Relaxed structures from a DFT study of As on Ga's site at the P core of the 30° Shockley partial in GaP (F-43m)

They can include metastable forms and reference structures, such as a clean host or a free molecule. Learned potentials proposed many of the starting structures, and made any amorphous part.

The defect in the dipole's cell (AsGa287P288, charge +1, net moment 1 μB), relaxed in r2SCAN:
576
Lattice="20.6184 -18.908 0.9328 19.5518 18.908 -0.8187 0 0 15.4207" pbc="T T T"
P 12.014 9.026 -0.354
Ga 27.619 9.835 -0.264
P 16.532 5.89 -0.185
Ga 25.439 6.678 -0.191
P 18.738 9.031 -0.158
P 25.41 9.033 -0.191
Ga 14.258 9.811 -0.231
P 14.284 12.18 -0.205
Ga 23.288 3.533 -0.092
P 23.225 5.89 -0.143
Ga 18.764 6.672 -0.149
Ga 20.965 9.814 -0.147
P 20.965 12.174 -0.11
Ga 16.526 12.964 -0.127
Ga 23.185 12.96 -0.13
P 16.587 15.328 -0.043
P 23.202 15.318 -0.048
Ga 18.83 16.131 -0.01
Ga 12.443 -2.806 0.228
Ga 25.835 -2.754 0.228
P 30.425 -3.459 0.389
Ga 10.306 -6.047 0.473
Ga 30.408 -5.853 0.477
P 10.314 -3.736 0.511
P 8.063 -6.735 0.59
Ga 5.852 -2.781 0.725
Ga 32.693 -2.738 0.811
P 5.86 -0.41 0.913
Ga 3.723 0.423 0.97
P 39.633 -0.408 1.07
Ga 37.436 0.4 1.117
P 32.909 -0.377 1.195
P 4.047 2.771 1.165
Ga 6.321 3.533 1.229
P 6.383 5.895 1.319
Ga 33.195 3.629 1.431
P 33.206 5.97 1.476
Ga 8.645 6.629 1.477
Ga 10.894 9.84 1.549
P 10.965 2.683 1.614
P 30.974 2.917 1.624
P 13.156 5.878 1.645
Ga 28.758 6.736 1.617
P 28.745 9.079 1.642
Ga 13.2 3.515 1.717
P 26.56 5.908 1.729
Ga 15.397 6.668 1.728
P 15.383 9.031 1.71
Ga 24.294 9.807 1.745
P 17.72 2.743 1.825
P 24.407 2.747 1.839
Ga 19.946 3.526 1.841
Ga 26.606 3.551 1.777
P 19.882 5.884 1.787
Ga 22.105 6.668 1.784
P 22.075 9.025 1.777
Ga 17.619 9.814 1.767
P 17.632 12.177 1.803
P 24.284 12.161 1.781
Ga 19.863 12.965 1.828
P 9.105 -0.646 1.871
P 28.925 -0.396 1.943
Ga 17.822 0.388 1.945
Ga 24.541 0.39 1.939
P 19.907 15.327 1.912
Ga 22.132 16.13 1.905
P 15.589 -0.401 1.953
P 22.333 -0.406 1.965
Ga 11.211 0.357 1.957
Ga 30.979 0.64 2.029
P 18.011 -16.139 2.118
Ga 20.236 -15.341 2.09
P 20.238 -3.544 2.093
Ga 15.763 -2.755 2.104
Ga 22.462 -2.763 2.101
P 20.298 -12.981 2.163
Ga 15.873 -12.169 2.219
Ga 22.53 -12.197 2.175
P 15.871 -9.816 2.242
P 22.553 -9.835 2.198
Ga 24.789 -9.057 2.242
Ga 18.093 -9.039 2.198
P 18.071 -6.681 2.177
P 24.783 -6.692 2.214
Ga 13.602 -5.904 2.247
Ga 20.295 -5.902 2.163
P 13.551 -3.535 2.185
P 26.983 -3.54 2.198
Ga 27.021 -5.908 2.284
Ga 29.221 -2.74 2.255
P 29.283 -9.89 2.379
Ga 11.42 -9.069 2.378
P 11.402 -6.723 2.413
P 31.533 -6.683 2.438
Ga 9.173 -2.932 2.412
Ga 6.944 -5.971 2.535
Ga 33.784 -5.928 2.645
P 6.951 -3.627 2.598
P 33.836 -3.56 2.726
Ga 36.102 -2.783 2.824
Ga 7.138 0.381 2.761
P 2.698 -0.409 2.899
Ga 0.511 0.404 2.935
P 36.326 -0.419 3.027
Ga 34.151 0.397 3.099
P 7.473 2.709 3.158
P 34.257 2.773 3.321
P 9.77 5.823 3.449
Ga 32.102 6.732 3.427
Ga 9.759 3.434 3.47
P 29.862 6.023 3.545
Ga 12.009 6.652 3.549
P 12.014 9.032 3.505
Ga 29.862 3.705 3.551
Ga 14.256 9.818 3.626
Ga 27.631 9.833 3.589
P 14.348 2.735 3.681
P 27.715 2.77 3.705
Ga 16.586 3.527 3.733
P 16.527 5.886 3.672
P 23.229 5.89 3.71
Ga 18.761 6.669 3.708
Ga 25.443 6.685 3.662
P 18.739 9.029 3.697
P 25.415 9.039 3.662
Ga 20.967 9.815 3.709
P 14.276 12.189 3.655
P 20.974 12.177 3.744
Ga 16.519 12.965 3.732
Ga 23.198 12.965 3.725
P 21.075 2.742 3.777
Ga 23.287 3.532 3.76
P 16.569 15.329 3.822
P 23.241 15.329 3.802
P 18.987 -0.402 3.868
P 25.617 -0.411 3.903
Ga 14.472 0.384 3.888
Ga 21.199 0.386 3.87
Ga 27.794 0.402 3.851
Ga 18.808 16.128 3.851
P 21.324 -16.137 4.016
Ga 23.565 -15.339 4.03
P 16.895 -3.544 4.029
Ga 19.11 -2.758 4.005
P 12.238 -0.425 3.981
Ga 16.92 -15.336 4.063
P 16.964 -12.974 4.132
P 23.639 -12.98 4.107
Ga 19.19 -12.19 4.099
P 19.202 -9.829 4.123
Ga 21.431 -9.049 4.122
P 21.415 -6.689 4.099
Ga 16.952 -5.902 4.102
Ga 23.647 -5.912 4.126
P 23.594 -3.552 4.051
Ga 12.437 -2.774 4.126
Ga 25.823 -2.765 4.091
Ga 25.884 -12.206 4.169
P 25.916 -9.839 4.184
Ga 14.759 -9.04 4.179
P 14.734 -6.684 4.16
P 28.172 -6.685 4.237
P 30.435 -3.471 4.249
P 12.547 -9.838 4.274
Ga 28.162 -9.067 4.282
Ga 10.267 -5.923 4.345
Ga 30.412 -5.864 4.333
P 8.061 -6.725 4.445
P 10.236 -3.547 4.39
Ga 5.918 -2.801 4.571
Ga 32.716 -2.761 4.651
P 6.115 -0.432 4.722
Ga 3.893 0.398 4.795
P 39.559 -0.409 4.948
Ga 30.966 0.638 4.935
P 33.017 -0.412 5.012
Ga 37.367 0.404 5.003
P 4.075 2.761 5.013
Ga 6.334 3.535 5.075
P 6.389 5.899 5.168
Ga 33.199 3.626 5.273
P 33.207 5.968 5.337
Ga 8.641 6.655 5.338
P 30.984 2.902 5.43
Ga 10.894 9.849 5.407
P 10.94 2.668 5.484
P 13.151 5.87 5.505
Ga 28.752 6.743 5.498
P 28.744 9.083 5.505
Ga 13.193 3.502 5.576
Ga 26.595 3.556 5.626
P 19.889 5.888 5.641
P 26.555 5.912 5.586
Ga 15.394 6.665 5.584
Ga 22.111 6.671 5.637
P 15.383 9.03 5.564
P 22.079 9.028 5.632
Ga 17.62 9.813 5.621
Ga 24.299 9.809 5.601
P 24.289 12.164 5.64
P 17.735 2.746 5.674
P 24.398 2.747 5.694
Ga 19.956 3.531 5.694
P 17.636 12.176 5.655
Ga 19.867 12.966 5.679
Ga 22.143 16.133 5.745
P 15.684 -0.407 5.78
P 22.309 -0.409 5.818
P 29.023 -0.366 5.759
Ga 17.886 0.391 5.781
Ga 24.506 0.388 5.811
P 19.916 15.328 5.757
P 20.233 -3.546 5.947
P 17.994 -16.137 5.981
Ga 20.223 -15.338 5.952
P 20.291 -12.978 6.022
Ga 22.524 -12.19 6.033
P 18.067 -6.683 6.033
Ga 20.291 -5.904 6.018
P 13.583 -3.569 6.027
Ga 15.786 -2.764 5.951
Ga 22.455 -2.765 5.956
Ga 11.172 0.356 5.992
Ga 15.872 -12.169 6.075
P 15.868 -9.814 6.101
P 22.551 -9.829 6.055
Ga 24.789 -9.052 6.1
Ga 18.092 -9.04 6.055
P 24.786 -6.687 6.07
Ga 13.621 -5.925 6.098
Ga 27.026 -5.903 6.14
P 26.993 -3.531 6.052
Ga 29.233 -2.717 6.103
P 29.281 -9.873 6.238
Ga 11.423 -9.079 6.209
P 11.415 -6.737 6.216
P 31.53 -6.677 6.299
Ga 6.951 -5.973 6.398
Ga 9.156 -2.892 6.417
Ga 33.778 -5.914 6.508
P 6.948 -3.627 6.484
P 33.818 -3.543 6.603
Ga 36.081 -2.769 6.689
P 2.737 -0.404 6.691
Ga 0.54 0.405 6.744
Ga 7.072 0.405 6.732
P 36.234 -0.4 6.912
Ga 34.029 0.437 7.032
P 7.458 2.736 7.021
P 9.158 -0.592 7.072
P 34.229 2.795 7.191
Ga 9.756 3.462 7.328
P 9.768 5.843 7.304
Ga 32.091 6.739 7.289
Ga 29.876 3.61 7.408
P 29.874 5.962 7.394
Ga 12.012 6.663 7.403
P 12.017 9.04 7.359
Ga 27.624 9.836 7.447
P 14.385 2.743 7.528
P 16.541 5.897 7.524
Ga 25.442 6.681 7.523
P 25.414 9.036 7.519
Ga 14.26 9.823 7.478
P 14.283 12.191 7.505
P 21.081 2.744 7.633
P 27.702 2.778 7.552
Ga 16.611 3.542 7.583
Ga 23.292 3.536 7.619
P 23.228 5.892 7.567
Ga 18.772 6.677 7.562
P 18.743 9.035 7.552
Ga 20.97 9.818 7.564
P 20.97 12.177 7.6
Ga 16.526 12.97 7.582
Ga 23.191 12.961 7.58
P 19.004 -0.401 7.729
P 25.655 -0.399 7.732
Ga 14.645 0.398 7.71
Ga 21.207 0.387 7.734
Ga 27.854 0.429 7.661
P 16.584 15.333 7.665
P 23.211 15.32 7.658
Ga 18.826 16.133 7.7
P 12.49 -0.448 7.781
P 21.333 -16.137 7.863
Ga 16.903 -15.336 7.926
Ga 23.573 -15.342 7.876
P 16.897 -3.546 7.89
P 23.596 -3.546 7.904
Ga 19.113 -2.758 7.863
Ga 25.825 -2.755 7.941
P 16.96 -12.974 7.99
P 23.641 -12.982 7.957
Ga 19.185 -12.19 7.957
Ga 25.887 -12.211 8.022
P 19.202 -9.829 7.979
P 25.916 -9.843 8.04
Ga 14.751 -9.041 8.041
Ga 21.431 -9.047 7.979
P 14.729 -6.685 8.029
P 21.416 -6.686 7.954
Ga 16.95 -5.904 7.961
Ga 23.648 -5.908 7.981
Ga 12.499 -2.811 7.97
P 12.529 -9.815 8.139
Ga 28.16 -9.063 8.143
P 28.168 -6.682 8.097
P 30.425 -3.461 8.107
Ga 10.32 -6.05 8.182
Ga 30.406 -5.852 8.191
P 10.351 -3.736 8.207
P 8.074 -6.733 8.3
Ga 5.866 -2.792 8.428
Ga 32.691 -2.707 8.531
P 5.909 -0.417 8.585
Ga 3.758 0.422 8.667
P 39.617 -0.405 8.782
Ga 37.416 0.401 8.826
P 32.855 -0.355 8.923
P 4.057 2.771 8.874
Ga 6.329 3.538 8.938
P 6.385 5.9 9.032
Ga 33.162 3.616 9.155
P 33.202 5.962 9.193
Ga 8.642 6.647 9.203
P 9.238 -0.585 9.342
P 11.006 2.703 9.303
P 30.953 2.89 9.326
Ga 28.759 6.743 9.333
Ga 10.895 9.849 9.263
Ga 13.235 3.538 9.417
P 13.172 5.896 9.353
P 26.563 5.91 9.442
Ga 15.41 6.683 9.436
P 15.39 9.044 9.418
P 28.748 9.088 9.355
P 17.749 2.753 9.53
Ga 19.967 3.539 9.55
Ga 26.612 3.55 9.5
P 19.896 5.896 9.498
Ga 22.117 6.679 9.496
P 22.086 9.036 9.488
Ga 17.626 9.824 9.476
Ga 24.306 9.821 9.457
P 17.637 12.185 9.512
P 24.301 12.177 9.49
Ga 19.868 12.972 9.537
P 28.887 -0.395 9.611
Ga 11.352 0.385 9.633
P 24.41 2.749 9.552
P 19.915 15.333 9.618
Ga 22.143 16.132 9.611
P 15.74 -0.402 9.65
P 22.33 -0.404 9.676
Ga 17.928 0.399 9.652
Ga 24.536 0.39 9.654
P 18.003 -16.139 9.83
Ga 20.229 -15.342 9.802
P 20.239 -3.543 9.804
Ga 15.797 -2.759 9.818
Ga 22.462 -2.761 9.812
P 20.294 -12.981 9.875
Ga 15.866 -12.173 9.933
Ga 22.526 -12.197 9.888
P 22.549 -9.835 9.91
Ga 18.092 -9.04 9.91
P 18.071 -6.683 9.889
P 24.778 -6.693 9.926
Ga 20.294 -5.902 9.874
P 13.586 -3.549 9.915
P 26.972 -3.543 9.908
Ga 30.937 0.631 9.949
P 15.87 -9.819 9.955
Ga 24.785 -9.056 9.955
Ga 13.617 -5.909 9.969
Ga 27.014 -5.907 9.997
Ga 29.201 -2.719 9.956
P 29.282 -9.877 10.099
Ga 11.419 -9.05 10.098
P 11.405 -6.697 10.137
Ga 9.203 -2.865 10.062
P 31.533 -6.676 10.152
Ga 6.964 -5.949 10.242
P 6.985 -3.598 10.302
Ga 33.784 -5.917 10.356
P 33.836 -3.552 10.438
Ga 7.224 0.383 10.388
Ga 36.101 -2.779 10.535
P 2.729 -0.407 10.598
Ga 0.529 0.404 10.636
P 36.327 -0.418 10.737
Ga 34.141 0.369 10.821
P 7.499 2.706 10.857
P 34.247 2.758 11.033
Ga 32.098 6.737 11.14
Ga 9.783 3.423 11.154
P 9.784 5.816 11.164
P 12.017 9.035 11.216
Ga 29.885 3.705 11.266
P 29.862 6.027 11.258
Ga 12.02 6.655 11.257
Ga 14.259 9.822 11.335
Ga 27.641 9.858 11.302
P 14.4 2.762 11.375
P 27.731 2.76 11.415
Ga 16.625 3.553 11.437
P 16.545 5.905 11.379
P 23.238 5.898 11.422
Ga 18.776 6.684 11.417
Ga 25.452 6.695 11.375
P 18.747 9.042 11.406
P 25.426 9.054 11.374
Ga 20.975 9.826 11.418
P 14.278 12.191 11.363
Ga 16.521 12.968 11.442
Ga 23.207 12.976 11.434
Ga 14.65 0.424 11.537
P 21.086 2.748 11.491
Ga 23.298 3.538 11.474
P 20.982 12.187 11.453
P 16.574 15.331 11.53
P 23.255 15.339 11.508
P 12.467 -0.359 11.583
P 19.021 -0.397 11.603
P 25.612 -0.407 11.618
Ga 21.227 0.391 11.598
Ga 27.802 0.378 11.554
Ga 18.813 16.129 11.559
P 21.329 -16.137 11.723
Ga 23.57 -15.343 11.74
P 16.912 -3.545 11.749
Ga 19.125 -2.754 11.722
Ga 16.903 -15.341 11.774
P 16.962 -12.978 11.843
P 23.64 -12.982 11.817
Ga 19.186 -12.191 11.811
P 19.201 -9.83 11.835
Ga 21.429 -9.048 11.834
P 21.414 -6.688 11.811
Ga 16.959 -5.902 11.817
Ga 23.645 -5.911 11.838
P 23.591 -3.551 11.764
Ga 25.818 -2.76 11.802
Ga 12.46 -2.726 11.822
Ga 25.884 -12.205 11.881
P 25.916 -9.838 11.895
Ga 14.762 -9.04 11.894
P 14.742 -6.686 11.881
P 28.173 -6.677 11.949
P 12.548 -9.829 11.988
Ga 28.161 -9.059 11.999
Ga 30.412 -5.844 12.041
P 30.44 -3.452 11.951
Ga 10.268 -5.834 12.057
P 10.224 -3.422 12.107
P 8.075 -6.692 12.159
Ga 5.935 -2.784 12.275
Ga 32.728 -2.74 12.37
P 6.201 -0.424 12.403
Ga 31.007 0.627 12.44
Ga 3.948 0.392 12.489
P 39.575 -0.409 12.65
Ga 37.381 0.402 12.706
P 4.087 2.757 12.718
P 33.055 -0.414 12.766
Ga 6.345 3.524 12.783
P 6.395 5.891 12.873
Ga 33.188 3.622 12.98
P 33.211 5.967 13.044
P 30.995 2.873 13.139
Ga 8.647 6.642 13.052
Ga 10.895 9.848 13.117
P 11.001 2.619 13.184
P 13.154 5.86 13.21
Ga 28.757 6.747 13.207
P 28.746 9.09 13.217
Ga 13.243 3.49 13.283
Ga 26.61 3.551 13.328
P 26.561 5.911 13.297
Ga 15.397 6.663 13.291
Ga 22.114 6.676 13.348
P 15.383 9.028 13.273
P 22.082 9.033 13.342
Ga 17.621 9.814 13.331
Ga 24.301 9.817 13.312
As 11.001 0.215 13.431
P 24.408 2.749 13.41
P 17.741 2.752 13.388
Ga 19.962 3.536 13.407
P 19.892 5.893 13.352
P 17.637 12.177 13.364
P 24.291 12.172 13.351
Ga 19.869 12.968 13.388
P 15.696 -0.4 13.5
P 29.074 -0.344 13.456
Ga 17.897 0.397 13.509
Ga 24.523 0.39 13.536
P 19.921 15.33 13.465
Ga 22.15 16.136 13.454
P 22.319 -0.404 13.554
P 17.997 -16.138 13.686
Ga 20.225 -15.34 13.659
P 20.293 -12.979 13.73
Ga 22.525 -12.19 13.742
P 18.07 -6.68 13.75
Ga 20.294 -5.901 13.733
P 13.579 -3.551 13.731
P 20.238 -3.543 13.667
Ga 15.789 -2.758 13.661
Ga 22.46 -2.761 13.673
Ga 15.873 -12.169 13.785
P 15.872 -9.815 13.814
P 22.552 -9.829 13.765
Ga 24.79 -9.051 13.81
Ga 18.094 -9.038 13.768
P 24.788 -6.685 13.78
Ga 13.619 -5.912 13.807
Ga 27.026 -5.895 13.849
P 26.998 -3.526 13.759
Ga 29.232 -2.686 13.797
P 29.284 -9.881 13.948
Ga 11.419 -9.056 13.912
P 11.406 -6.705 13.919
P 31.531 -6.675 14.006
Ga 6.952 -5.953 14.11
Ga 33.782 -5.921 14.219
P 6.941 -3.608 14.2
Ga 9.123 -2.79 14.188
P 33.829 -3.553 14.311
Ga 36.09 -2.77 14.4
P 2.758 -0.401 14.386
Ga 0.556 0.403 14.444
Ga 7.063 0.374 14.496
P 36.275 -0.405 14.63
Ga 34.081 0.434 14.716
P 7.443 2.716 14.731
P 34.242 2.794 14.893
Ga 9.75 3.384 15.041
P 9.774 5.791 15
Ga 32.094 6.743 14.987
P 9.101 -0.559 15.084
Ga 29.893 3.605 15.085
P 29.881 5.959 15.105
Ga 12.006 6.643 15.111
P 14.372 2.738 15.249
Ga 27.902 0.431 15.349
P 21.075 2.743 15.349
P 27.718 2.779 15.265
Ga 16.602 3.534 15.296
P 12.314 -0.409 15.393
Ga 14.536 0.388 15.373
P 18.976 -0.4 15.467
P 25.692 -0.396 15.456
Ga 21.189 0.386 15.46
P 21.337 -16.139 15.569
Ga 16.912 -15.335 15.634
Ga 23.578 -15.345 15.582
P 16.888 -3.539 15.606
P 23.605 -3.544 15.617
Ga 19.106 -2.757 15.578
P 16.965 -12.974 15.699
P 23.644 -12.984 15.663
Ga 19.189 -12.189 15.667
Ga 25.89 -12.216 15.728
P 19.206 -9.828 15.69
P 25.918 -9.846 15.747
Ga 14.751 -9.036 15.748
Ga 21.434 -9.046 15.689
P 14.725 -6.678 15.736
P 21.421 -6.685 15.666
Ga 16.946 -5.898 15.673
Ga 23.653 -5.906 15.691
P 12.529 -9.811 15.837
P 28.171 -6.683 15.803
Ga 28.162 -9.065 15.85
